| compound | space group | method | result |
|---|---|---|---|
| RbAgH2I4 | I222 | MN12-SX | calculated band gap 3.4 eV |
| HfSi | F-43m | GGA-PBEsol | energy relative to the Cmcm structure 1496 meV/atom |